Hf2RuGe2 (Cmmm, #65) | r²SCAN | calculated density: 11.71 g/cm3 | E_compound − E_competing phases: 374 meV per atom | cohesive energy per atom: 5.75 eV per atom | N(EF): 0.36 per eV per atom
LiLa2YTa2O8F4 (P-1, #2) | r²SCAN | cell volume per atom: 13 A^3/atom
anti-Ruddlesden-Popper Ca4P2O | HSE | theoretical band-gap energy: 2.0 eV
Sc2TiN3 (C2/m) | r²SCAN | formation energy: -2.1 eV per atom